Computed values

| compound | symmetry | case | theory | remark | result |
|---|---|---|---|---|---|
| β-calcium nitride | - | (01-12) facet, outermost layer Ca, subsurface N | r2SCAN | - | surface energy 0.91 J/m2 |
| wurtzite aluminum nitride | - | nearest-neighbor C_N–C_N pair | PBE0 | C_N–C_N(+3) may not be converged | transition level above valence band (+3/+2) 1.41 eV |
| monoclinic zirconia | P2_1/c, no. 14 | nearest-neighbor O_i–Cl_O pair | HSE06 | Cl_O–O_i(+5) has rearranged away from the named sites; the host may rearrange around Cl_O–O_i(+5); Cl_O–O_i(+5) may not be converged; shallow levels aren't counted | highest stable charge 5 e |
| α-quartz germanium dioxide | P3_121, no. 152 | nearest-neighbor Y_Ge–Hf_Ge pair | HSE06 | the host may rearrange around Hf_Ge–Y_Ge(+2) | net spin moment (charge +2) 3 μB |
| Sr3MnN3 | P63/m | neutral Sr vacancy, Sr-rich | r2SCAN | - | unrelaxed formation energy 3.30 eV; change of net moment -2 μB |
| ordered W0.25Mo0.75 | Fm-3m, no. 225 | (100) facet, outermost layer half a plane of Mo, subsurface WMo | r2SCAN | - | surface energy 3.75 J/m2 |
| monoclinic hafnium oxide | P2_1/c, no. 14 | nearest-neighbor La_Hf–Al_Hf pair | HSE06 | the host may rearrange around Al_Hf–La_Hf(+1); a lower state of Al_Hf–La_Hf(+1) may be missing; the host may rearrange around Al_Hf–La_Hf(0) | transition level above valence band (+1/0) 0.28 eV; transition level below conduction band (+1/0) 5.41 eV |
| CuAu-I ordered In0.5Ga0.5As | - | excess electron self-trapped as a small polaron | r2SCAN+rVV10 | no self-trapped carrier was found | trapping energy 0.00 eV |
| ordered Hf0.5Ti1.5P | I4mm, no. 107 | Hf_Ti + Ti_Hf antisite pair, charge: 0 | r2SCAN | - | energy to exchange two nearby atoms 0.02 eV |
| barium hexafluoroarsenate (Ba(AsF6)2) | P1, no. 1 | H_i center, defect formation energy minimized over growth conditions | r2SCAN+rVV10 with HSE06 band edges | further charges may be stable | formation energy with Fermi level at valence band top (charge +1) -3.41 eV; formation energy with Fermi level at valence band top (charge 0) 1.76 eV; formation energy with Fermi level at valence band top (charge -1) 6.76 eV |
| manganese boride Mn3B4 | Immm, no. 71 | single gold impurity atom | r2SCAN | it replaces Mn | heat of solution at saturation 2.89 eV; change of volume 7.3 Å³ per solute atom |
| gold indium sulfide AuInS | P2_1/c, no. 14 | S_In center | DD-RSH-CAM | further charges may be stable | transition level above valence band (+1/-1) 0.77 eV; transition level below conduction band (+1/-1) 0.53 eV; transition level above valence band (-1/-3) 1.26 eV; transition level below conduction band (-1/-3) 0.04 eV |